•Si≡SiO2 dangling-bond center close to the interface between SiO₂ and (110)-oriented Si₀.₇₅Ge₀.₂₅ biaxially strained to Si, 1.4 Å into the amorphous SiO2 from interface 1, total charge 0, reaction: Si-F + H2O → Si-OH + HF / r2SCAN+rVV10 + transition-state theory with a kT/h prefactor (remark: one path at one site in one model; an end point may not be fully relaxed; more than one step, with one saddle converged; not checked against measurements) / log10 kr (s⁻¹, ZPE-corrected, T = 125 °C) 2.0 / log10 kr (s⁻¹, ZPE-corrected, T = 400 °C) 6.7
ordinary Si-Si bond in the interfacial region of SiO₂ on relaxed Si₀.₂₅Ge₀.₇₅(001), 0.7 Å into the Si0.25Ge0.75 from interface 2, total charge 0, reaction: Si-Si + NH3 → Si-NH2 + H-Si / HISS + transition-state theory with a kT/h prefactor (remark: one path at one site in one model; an end point may not be fully relaxed; more than one step, with one saddle converged; not checked against measurements) / log10 kr (s⁻¹, ZPE-corrected, T = 125 °C) -16.5 / log10 kr (s⁻¹, ZPE-corrected, T = 400 °C) -4.2